First-principles data

[DD-r2SCAN + one-dimensional multiphonon theory with HSE06 coupling] baddeleyite-type hafnium(IV) oxide, In at the Hf position adjacent to a missing O atom (In(Hf)–v(O)), on O bonded to 3 Hf at 2.08 Å on average, magnetization 0 μB per cell at charge -1 and 1 μB per cell at charge -2 (remark: such values missed their lab check badly, and real capture can be far faster): electron trapping cross-section at 300 K, direct multiphonon mechanism, trap charge -1 before capture = 6.4e-17 cm²
[HSE06 + one-dimensional multiphonon theory] wurtzite gallium mononitride, Sc at the Ga position adjacent to a missing N atom (Sc(Ga)–v(N)), μ_tot(q = +2) = 1 μB, μ_tot(q = +1) = 0 μB (remark: other routes probably dominate; such values missed their lab check badly, and real capture can be far faster): electron trapping cross-section at 300 K, direct multiphonon mechanism, trap charge +2 before capture = 1.1e-23 cm², electron trapping cross-section at 450 K, direct multiphonon mechanism, trap charge +2 before capture = 6.2e-22 cm², electron capture coefficient C_n at 300 K by direct multiphonon capture, initial charge state +2 = 2.9e-16 cm³/s, activation energy of the electron capture cross-section near 300 K, charge state +2 = 0.23 eV
[r2SCAN + one-dimensional multiphonon theory with HSE06 coupling] rutile titanium(IV) oxide, Ag at the Ti position (Ag(Ti)), μ_tot(q = +1) = 0 μB, μ_tot(q = 0) = 1 μB (remark: the same atoms are lower as another defect; depends on the cell's size; from an extrapolated curve; other routes probably dominate; such values missed their lab check badly, and real capture can be far faster): electron trapping cross-section at 300 K, direct multiphonon mechanism, trap charge +1 before capture = 1.4e-20 cm²
[r2SCAN + one-dimensional multiphonon theory with HSE06 coupling] β-trisilicon tetranitride [#176], As at the N position (As(N)), N site, CN = 3 (Si), d_avg = 1.74 Å, M = 1 μB (q = -1), 0 μB (q = -2), metastable at q = -2 (remark: one charge is never the lowest (negative U); from an extrapolated curve; other routes probably dominate; such values missed their lab check badly, and real capture can be far faster): σ_p (direct multiphonon, 300 K, q = -2) = 2.9e-22 cm²
[HISS + one-dimensional multiphonon theory with HSE06 coupling] zircon-type hafnium(IV) silicate, missing O atom (v(O)), μ_tot(q = -2) = 0 μB, μ_tot(q = -3) = 1 μB (remark: the spin is unsure; a lower electronic state was found; the repulsion is overstated; such values missed their lab check badly, and real capture can be far faster): electron trapping cross-section at 300 K, direct multiphonon mechanism, trap charge -2 before capture = 4.9e-23 cm²
[HSE06 + one-dimensional multiphonon theory] c-elemental silicon, interstitial Ge atom (Ge(i)), total magnetization (μB): 1 for q = +1, 0 for q = 0, metastable minimum for q = 0 (remark: one charge is never the lowest (negative U); from an extrapolated curve; near or past the s-wave limit, so it only shows fast capture; such values missed their lab check badly, and real capture can be far faster): electron trapping cross-section at 300 K, direct multiphonon mechanism, trap charge +1 before capture = 7.8e-13 cm², electron trapping cross-section at 150 K, direct multiphonon mechanism, trap charge +1 before capture = 1.2e-12 cm², electron trapping cross-section at 450 K, direct multiphonon mechanism, trap charge +1 before capture = 5.3e-13 cm², electron capture coefficient C_n at 300 K by direct multiphonon capture, initial charge state +1 = 1.6e-05 cm³/s, activation energy of the electron capture cross-section near 300 K, charge state +1 = -0.02 eV
[HSE06 + one-dimensional multiphonon theory] alpha-quartz SiO2 [P3221], B on Si's site next to interstitial H, net spin 1 μB at charge -1 and 0 μB at charge -2 (remark: one charge is never the lowest (negative U); it has rearranged away from the named sites; the pair isn't bound at some charges; one vibration describes it poorly; the repulsion is overstated; depends on where the coupling is taken; such values missed their lab check badly, and real capture can be far faster): electron trapping cross-section at 300 K, direct multiphonon mechanism, trap charge -1 before capture = 1.7e-18 cm², electron trapping cross-section at 150 K, direct multiphonon mechanism, trap charge -1 before capture = 6e-20 cm², electron trapping cross-section at 450 K, direct multiphonon mechanism, trap charge -1 before capture = 8.6e-18 cm², electron capture coefficient C_n at 300 K by direct multiphonon capture, initial charge state -1 = 2.9e-11 cm³/s, activation energy of the electron capture cross-section near 300 K, charge state -1 = 0.11 eV
[r2SCAN + one-dimensional multiphonon theory with HSE06 coupling] β-gallium sesquioxide [#12], C at the O position (C(O)), on O bonded to 3 Ga at 1.87 Å on average, magnetization 1 μB per cell at charge +1 and 0 μB per cell at charge 0 (remark: one charge is never the lowest (negative U); other routes probably dominate; such values missed their lab check badly, and real capture can be far faster): electron trapping cross-section at 300 K, direct multiphonon mechanism, trap charge +1 before capture = 1.4e-16 cm²